Simulation summary

compound; space group; theory; remark; low-frequency dielectric constant (at 0 K)
rutile titanium dioxide; P4_2/mnm; r²SCAN+rVV10 with PBEsol's Born charges and ε∞; "this method missed its lab check; functionals disagree over twofold along one direction; undoped rutile TiO2 comes out much too soft"; 327.0
Ca4Hf3O10 (calcium hafnium oxide); P2_1/c; DFT (PBEsol); the Ruddlesden-Popper cell can't hold tilts that may lower it; 23.0
bismuth scandate; R3c; r²SCAN+rVV10 with PBEsol's Born charges and ε∞; "not checked against measurements; the cell is polar, so this may be a frozen ferroelectric's response"; 42.5
orthorhombic strontium stannate; Pnma; DFT (LDA); -; 16.0
strontium germanate; Pm-3m; r²SCAN+rVV10 with PBEsol's Born charges and ε∞; "its symmetry isn't settled; the gap is narrow, which makes responses unsure"; 20.3
dysprosium aluminate perovskite; -; DFT (PBEsol); -; 16.7
silver tantalate; R-3c; DFT (PBEsol); "the same calculation in r2SCAN+rVV10 missed its lab check; the soft mode is very sensitive to the pseudopotentials"; 349.0
rhombohedral KNbO3; R3m; DFT (PBEsol); "the same calculation in r2SCAN+rVV10 missed its lab check; the cell is polar, so this may be a frozen ferroelectric's response; one mode may be slightly unstable"; 45.4
beryllium oxide; Fm-3m; DFT (LDA); "this method missed its lab check; the rock-salt cell is probably only metastable; the soft mode is very sensitive to the pseudopotentials"; 232.0
cadmium hafnate; R3c; DFT (LDA); not checked against measurements; 23.7
rutile SnO2; P42/mnm; DFT (LDA); the same calculation in r2SCAN+rVV10 missed its lab check; 12.0
Sr3Zr2O7 (strontium zirconium oxide); Cmc2_1; r²SCAN+rVV10 with PBEsol's Born charges and ε∞; not checked against measurements; 26.7
orthorhombic LaYO3; Pnma; DFT (LDA); -; 38.4
perovskite calcium titanate; Pnma; DFT (LDA); "the same calculation in r2SCAN+rVV10 missed its lab check; functionals disagree over twofold along one direction; the soft mode is very sensitive to the pseudopotentials; r2SCAN+rVV10 overestimates undoped CaTiO3's permittivity"; 194.0
cadmium zirconate; R3c; r²SCAN+rVV10 with PBEsol's Born charges and ε∞; not checked against measurements; 27.1
Ca2TiO4; Pbca; DFT (PBEsol); the same calculation in r2SCAN+rVV10 missed its lab check; 63.7
rutile germanium dioxide; P4_2/mnm; DFT (LDA); the same calculation in r2SCAN+rVV10 missed its lab check; 13.1
rhombohedral AlBiO3; R3c; DFT (LDA); "not checked against measurements; the cell is polar, so this may be a frozen ferroelectric's response"; 54.6
orthorhombic strontium hafnate; Pnma; r²SCAN+rVV10 with PBEsol's Born charges and ε∞; -; 27.5
Sr2HfO4 (strontium hafnium oxide); P4_2/ncm; r²SCAN+rVV10 with PBEsol's Born charges and ε∞; -; 19.5